Calculated properties

Hf1 Mn3 Ti2 V6 (space group Immm, orthorhombic), (001)-plane biaxial strain: -1.2% / r²SCAN / longest Ti–X distance (X = first-shell neighbor): 3.024 Å / perpendicular strain ε⊥ along the (001) normal: 0.928 %
Pd4 S1 (space group P4̄2₁c, tetragonal), uniaxial strain ∥ [100]: +2.4% / PET-OMat-S (machine-learned potential) / lowest ω_opt(Γ) (< 0 if imaginary): 44.69 1/cm
Ge1 P1 Tl1 (space group P3m1, trigonal) / r²SCAN / density of electronic states g(E) within roughly 0.2 eV on either side of the Fermi level: 0.027 states/eV per atom
Al1 Ga1 N2 (space group Pmn2₁, orthorhombic), (001)-plane biaxial strain: -3% / HSE06 / theoretical minimum vertical band gap: 4.408 eV
C1 Ge3 Pb4 (space group P4̄m2, tetragonal) / r²SCAN / atomic volume: 28 Å3/atom
CuAlSO (space group P2/m) / r²SCAN (remark: doubtful) / average high-frequency dielectric constant: 6.262 / isotropically averaged refractive index n(λ → ∞): 2.502
As1 O8 P1 Sr1 Zr1 (space group Cm, monoclinic) / r²SCAN (remark: doubtful: the cell and its end members may not have kept one structure) / enthalpy of mixing ΔH_mix from the C2/m end members SrZrP₂O₈ and SrZrAs₂O₈: 3.794 meV/atom
In2 Ti2 Zn1 Zr1 (space group I4/mmm, tetragonal) / HSE03 / theoretical band-gap energy: 0.0 eV